Calculated properties

1. rhombohedral Ir1 Ni1 Te6 (No. 148): DFT-r2SCAN worst-axis ρ$_{0λ}$ 22.6 ×10⁻¹⁶ Ω m²
2. tetragonal In1 La2 Ni2 Pt5 (No. 127): DFT-r2SCAN unscreened free-carrier plasma energy ħω_p 2.64 eV, smallest eigenvalue of the unscreened plasma frequency tensor 2.48 eV, lowest volume plasmon energy E$_p$ 12.21 eV, solar absorptance at zero transmittance 41 %, T$_{vis}$ of a 10 nm film 20 %, bandwidth of hyperbolic dispersion 0.00 eV
3. tetragonal Fe5 Ta4 Zn1 (No. 123): DFT-r2SCAN Ta 5d PDOS at E$_F$ (states/eV/Ta atom) 0.42, Fe 3d PDOS at E$_F$ (states/eV/Fe atom) 0.50, Zn 3d PDOS at E$_F$ (states/eV/Zn atom) 0.013
4. tetragonal As2 Ca1 V2 (No. 139): DFT-r2SCAN absorption cross section per particle volume (C$_{abs}$/V) for a small sphere immersed in water, 400 to 700 nm 16 μm²/μm³, absorption cross section per particle volume (C$_{abs}$/V) for a small sphere immersed in water, 700 to 1350 nm 7.6 μm²/μm³
5. RaIr2O6 (P-31m): DFT-r2SCAN magnetization M 0.0 μB per atom
6. tetragonal Br8 Cr1 Li6 (No. 139): r2SCAN+U formation enthalpy -1.6 eV atom⁻¹
7. rhombohedral K1 O8 P2 U1 (No. 148): r2SCAN+U U atomic magnetic moment μ(U) 0.92 μ_B
8. tetragonal Cu4 Si6 Zr3 (No. 139): DFT-r2SCAN Zr 4d PDOS at E$_F$ (states/eV/Zr atom) 0.42, Cu 3d PDOS at E$_F$ (states/eV/Cu atom) 0.061, Si 3p PDOS at E$_F$ (states/eV/Si atom) 0.15
9. LaBiO3 (C2/c): DFT-r2SCAN energy spacing of the two uppermost valence bands 0.00 eV
10. PdAsSe (P213): DFT-r2SCAN Se 4p orbital occupancy per atom 4.3, E$_F$-referenced center of mass of the occupied Se 4p partial DOS -3.99 eV
11. cubic Hf1 Ir1 Mg1 Ru1 (No. 216), 99Ru Mössbauer spectrum: DFT-r2SCAN isomer shift (IS) at the Ru site relative to Ru metal -0.33 mm/s, electric quadrupole interaction parameter eQV_zz for ruthenium 0.00 mm/s
12. tetragonal F2 Sr2 Te2 Zn1 (No. 115): DFT-HSE06 computed E$_g$ (direct) 2.70 eV, bandgap calculated with spin–orbit coupling (SOC) 2.43 eV, computed direct band gap with SOC 2.43 eV